Simulation summary

Q: What does DFT-r2SCAN give for LaOsRhB2 (F222)?
A: The average volume per atom is 15 A^3/atom.

Task: estimate the r2SCAN+U+rVV10 result for CsTl2CrCl6 (P21/c).
Answer: electric field gradient Vzz at Cs -8.14 ×10²¹ V/m², EFG asymmetry (Cs) 0.93, absolute value of the nuclear quadrupole coupling constant of cesium 0.675 MHz, Cs NQR frequency ν_NQR (highest line) 0.131 MHz, electric field gradient Vzz at Tl -3.58 ×10²¹ V/m² and EFG asymmetry (Tl) 0.99

Q: What does DFT-r2SCAN give for cubic Laves phase ZrV2?
A: The mean Zr Bader volume is 16.8 Å³ and the mean V Bader volume is 17.1 Å³.

Q: What does DFT-r2SCAN give for TiV2C (Cmcm)?
A: The abs. cross section per particle volume (small sphere in water, 400–700 nm) is 10 μm²/μm³ and the abs. cross section per particle volume (small sphere in water, 700–1350 nm) is 4.3 μm²/μm³.

Task: estimate the r2SCAN+rVV10 result for orthorhombic Fr2Pt3S4 (Fmmm).
Answer: energy above the convex hull 0.0 meV atom⁻¹, density 7.90 g cm⁻³ and ΔEf with SOC -0.834 eV per atom

Task: estimate the r2SCAN+rVV10 result for tetragonal LaCu2Sb2O4S2 (I4/mmm).
Answer: 3p-projected electron count per S site in the occupied bands 4.9 and barycentre of the filled part of the S 3p band referenced to the Fermi energy -3.43 eV

Task: estimate the r2SCAN+rVV10 result for triclinic C12H18Cd3N12O2S4 (P-1).
Answer: distance between the nearest oxygen and hydrogen atoms 0.97 Å, distance between the nearest carbon and hydrogen atoms 1.08 Å, distance between the nearest carbon and nitrogen atoms 1.31 Å, distance between the nearest carbon and sulfur atoms 1.71 Å and distance between the nearest cadmium and oxygen atoms 2.23 Å

Task: estimate the DFT-r2SCAN result for orthorhombic CuAl2 (Pnma).
Answer: average QTAIM charge of Cu -2.54 e and average QTAIM charge of Al 1.27 e